r2SCAN+rVV10 run on β-Si3N4(0001) with 6.0 NH2 and 6.0 NH per nm², etch step (*N)2(*NH)Sn(NH2) + HF(g) + H2O(g) → (*N)2(*NH)SnF + H2O(g) + NH3(g) (HF replacing NH2, with H2O as the proton's relay; Sn in place of the reacting Si atom), 1.50 nm² cell finished: length of the new Sn-F bond in the product = 1.94 Å
r2SCAN+rVV10 run on F-terminated Si(100)-(2×1) (one F per dimer atom), etch step (*Si)2(*SiF)SnF + HF(g) → (*Si)(*SiF)SnF2 + *SiH (HF breaking the Sn-Si back bond; Sn in place of the reacting Si atom), 1.18 nm² cell finished: length of the new Sn-F bond in the product = 1.92 Å, length of the new Si-H bond in the product = 1.49 Å
r2SCAN+rVV10 run on α-cristobalite SiO2(101) at a single-silanol coverage of 4.9 groups/nm², etch step (*O)2SnF2 + HF(g) + H2O(g) → (*O)SnF3···*OH + H2O(g) (HF adding across the Sn-O back bond, with H2O as the proton's relay; once the site has reacted with 1 HF; Sn in place of the reacting Si atom; the site also has a dative bond to *OH), 1.63 nm² cell finished: length of the new Sn-F bond in the product = 1.93 Å, length of the new O-H bond in the product = 0.97 Å